{"compound": "ordered Rb₀.₅K₀.₅HI₂", "space_group": "I422, tetragonal", "method": "hybrid DFT (HSE06)", "theoretical minimum direct energy gap [eV]": 4.697}
{"compound": "ordered Mg₀.₂₅Cd₀.₅Zn₀.₂₅S", "space_group": "P-42m, tetragonal", "system": "with the lattice vectors of MgCd₂ZnSe₄", "method": "hybrid DFT (HSE06)", "theoretical minimum direct energy gap [eV]": 2.363}
{"compound": "C6N6O3", "space_group": "P21/c", "method": "r²SCAN+D3(BJ)", "theoretical minimum direct energy gap [eV]": 3.986}
{"compound": "ordered In₀.₂Al₀.₈P₀.₈As₀.₂", "space_group": "I-4, tetragonal", "system": "with the lattice vectors of GaAl₄P₄As", "method": "TASK", "theoretical minimum direct energy gap [eV]": 2.957}
{"compound": "ordered Ba₀.₅Sr₀.₅TiSn₂O₆", "space_group": "I4mm, tetragonal", "system": "(001) in-plane biaxial strain of +2%, no out-of-plane cell relaxation", "method": "M06-2X", "theoretical minimum direct energy gap [eV]": 6.414}
{"compound": "C8H6N2O2S4", "space_group": "P-1", "system": "at 1.5 GPa", "method": "vdW-DF-cx", "theoretical minimum direct energy gap [eV]": 0.998}
{"compound": "Ga₂F₃", "space_group": "C2/m, monoclinic", "system": "16 GPa", "method": "PBEsol0", "theoretical minimum direct energy gap [eV]": 4.091}
{"compound": "ordered Cd₀.₇₅Hg₀.₂₅S₀.₇₅Te₀.₂₅", "space_group": "P3m1, trigonal", "system": "4 GPa", "method": "hybrid DFT (HSE06)", "theoretical minimum direct energy gap [eV]": 0.293}
{"compound": "Sr₃PbTi₂O₉", "space_group": "P-3m1, trigonal", "method": "hybrid DFT (HSE06)", "theoretical minimum direct energy gap [eV]": 4.179, "median optical transition energy [eV]": 8.409}
{"compound": "C₃H₅AuClN", "space_group": "P2₁/m, monoclinic", "method": "GW (G₀W₀@HSE06)", "theoretical minimum direct energy gap [eV]": 6.236}
{"compound": "Li2SnS2Se", "space_group": "Cmc21", "method": "hybrid DFT (HSE06)", "theoretical minimum direct energy gap [eV]": 3.166, "hole conductivity effective mass (directional harmonic mean) [m₀]": 0.727}
{"compound": "Pb3Cd2S3Te2", "space_group": "R3m", "system": "-1.5% uniaxial strain along [1-100]", "method": "DFT (PBEsol)", "theoretical minimum direct energy gap [eV]": 0.796}
{"compound": "Pb₂HfS₄", "space_group": "Pbam, orthorhombic", "method": "DFT (PBEsol)", "theoretical minimum direct energy gap [eV]": 1.144}
{"compound": "C₁₆H₁₀ZnN₄S₄", "space_group": "C2, monoclinic", "system": "(010) in-plane biaxial strain of +2%, no out-of-plane cell relaxation", "method": "HSE06+D3(BJ)", "theoretical minimum direct energy gap [eV]": 3.734, "hole conductivity effective mass (directional harmonic mean) [m₀]": 4.004}
{"compound": "CH3N3O2S", "space_group": "P-1", "system": "+1% uniaxial strain along [001]", "method": "HSE06+D3", "theoretical minimum direct energy gap [eV]": 5.875, "hole conductivity effective mass (directional harmonic mean) [m₀]": 4.559, "strain energy [meV/atom]": 0.033, "applied uniaxial stress (σ > 0 for tension) [GPa]": 0.043}
{"compound": "ZnAl₄As₄S", "space_group": "R3m, rhombohedral", "method": "DFT (PBEsol)", "theoretical minimum direct energy gap [eV]": 1.302}